Calculated properties

According to r2SCAN+rVV10 shifted to the HSE06 gap, Pb1 Sr2 Te3 (Immm, no. 71) has a static refractive index n(0) of 2.86, a high-frequency dielectric constant ε_∞ of 8.15, a refractive index at a wavelength of 589 nm of 3.59, a birefringence in the long-wavelength limit of 0.287, a double refraction for 589 nm light of 1.332 and a lowest photon energy with direct absorption coefficient α_dir ≥ 1 μm⁻¹ of 2.21 eV.

At the r²SCAN level, In1 Sr2 (Pnma, no. 62) shows an abs. cross section per particle volume (small sphere in water, 400–700 nm) of 32 μm²/μm³ and an abs. cross section per particle volume (small sphere in water, 700–1350 nm) of 6.9 μm²/μm³.

At the r2SCAN shifted to the HSE06 gap level, B1 Cu1 F5 (P4/n, no. 85) shows an index of refraction at 589 nm for light polarized perpendicular to the c-axis of 1.41 and a real part of the refractive index for E ∥ c at 589 nm of 1.53.

At the r²SCAN level, Co2 Fe1 Hf4 (R-3m, no. 166) shows a computed energy gap including spin-orbit interaction of 0.00 eV.

At the HSE level, Cl6 Ge1 Mn1 Rb2 (Fm-3m, no. 225) shows a computed E_gap of 3.43 eV.

According to r2SCAN+rVV10, Cs2 I6 Na1 Y1 (Fm-3m, no. 225) has a density of states effective mass for electrons of 4.2 m₀, an effective density of states in the conduction band at 300 K of 2.2e+20 cm⁻³, an energy separation between the two lowest conduction bands of 0.00 eV, a valence-band hole effective mass of 1.3 m₀, a density of states effective mass of holes of 5.2 m₀ and an effective density of states in the valence band at 300 K of 3e+20 cm⁻³.

At the r²SCAN level, Al3 Ca8 (P-1, no. 2) shows a density of states at the Fermi energy of 0.34 per eV per atom.

According to r²SCAN, In2 Rh1 S4 (Imma, no. 74) has an unscreened intraband plasma energy of 2.24 eV, a smallest principal Drude plasma energy ħω_p of 1.94 eV, a position of the lowest plasmon resonance of 17.14 eV, a solar absorptance at zero transmittance of 69 %, a VLT (10 nm film) of 61 % and a width of the photon-energy range with hyperbolic dispersion of 0.00 eV.

According to r²SCAN, Mg1 Pt2 Y2 (P4/mbm, no. 127) has a CIELAB lightness of 77, a CIELAB a* (+ red, − green) of 6, a CIELAB b* of 7 and a C* of 9.

At the r²SCAN level, Al2 Pt9 Ta1 (P4/mmm, no. 123) shows a real part ε_1 of the complex permittivity for 633 nm light of 18 and an ε_2 at 633 nm of 35.

According to r²SCAN, NiAs-type IrSn (P6_3/mmc, no. 194) has an unscreened intraband plasma energy of 6.45 eV, a smallest principal Drude plasma energy ħω_p of 5.25 eV, a position of the lowest plasmon resonance of 16.29 eV, a localised surface plasmon Q factor (−ε_1/ε_2) for 633 nm light of 0.51, a solar absorptance at zero transmittance of 39 % and a VLT (10 nm film) of 31 %.

At the r2SCAN+rVV10 level, Li1 Pb1 Rb1 Se2 (C2/m, no. 12) shows a density of states effective mass of holes of 4.3 m₀, an effective density of states in the valence band at 300 K of 2.2e+20 cm⁻³ and an energy separation between the two highest valence bands of 0.17 eV.